Computed values

r2SCAN+D3(BJ) run on C5H10CdN4O4S2 in P212121, no. 19, at 2 GPa finished: electron band mass = 3.11 m₀
GGA-PBEsol run on ScIn2YN4 in Pmm2, no. 25 finished: incompressibility = 131 GPa
LDA run on Ca2PtRhSi2 in P21/m, no. 11, +1.5% biaxial strain in the (001) plane finished: DOS near E_F (about ±0.4 eV) = 0.580 states/eV per atom
r²SCAN run on W4CuAgGa2 in Pm, no. 6, +3% biaxial strain in the (001) plane, other dimensions held finished: calculated band gap = 0.00 eV